LDA gives VMnIn<sub>2</sub> in F-43m, No. 216 (remark: doubtful) a DOS near E<sub>F</sub> (about ±0.2 eV) of 0.627 states/eV per atom, an average Fermi velocity of 2.781 10⁵ m/s, a spin polarization P close to the Fermi level of -46.35 % and a maximum local spin moment of 2.340 μB.
GW (G0W0 from PBE) gives cubic AlAs (at 1.5 GPa) a computed smallest direct gap of 3.129 eV. In experiments on AlAs (F-43m) at ambient pressure, the smallest direct gap is 2.9 eV (300 K).
HSE06 gives Pb<sub>2</sub>CdS<sub>2</sub>Se in I4/mmm, No. 139 a computed smallest direct gap of 1.497 eV.
PBEsol gives YO<sub>2</sub> in C2/m, No. 12 a static dielectric constant κ of 11.9.